Simulation summary

PET-OMAD-S (machine-learned potential) run on (10-10)-oriented PdAu surface (space group R-3m, rhombohedral), 4.9 Å slab finished: surface energy = 1.5 J/m²
PET-OMAD-S (machine-learned potential) run on TaMo3N4 (space group P-3m1), (10-10) surface, 12.3 Å film finished: surface energy = 1.9 J/m²
PBEsol run on (110)-oriented LiMg2Pt surface (space group Fm-3m, cubic), 11.3 Å slab finished: surface energy = 1.1 J/m²
PBE run on (100)-oriented Ti2BC surface (space group P21/m, monoclinic), 4.4 Å slab (remark: doubtful: it includes the strain energy of another functional's geometry) finished: surface energy = 1.6 J/m²
PET-OMat-S (machine-learned potential) run on (110)-oriented zinc blende mercury telluride surface, 4.6 Å slab finished: surface energy = 0.1 J/m²
PET-OMat-S (machine-learned potential) run on (11-20)-oriented Si3CGe2 surface (space group P3m1, trigonal), 9.1 Å slab finished: surface energy = 0.5 J/m²
PBE run on (100)-oriented Cd3Hg2SeTe4 surface (space group I-4m2, tetragonal), 7.0 Å slab finished: surface energy = 0.2 J/m²
PBEsol run on (100)-oriented ordered ZnSe0.5S0.5 surface (space group Pmn21, orthorhombic), 5.8 Å slab finished: surface energy = 0.4 J/m²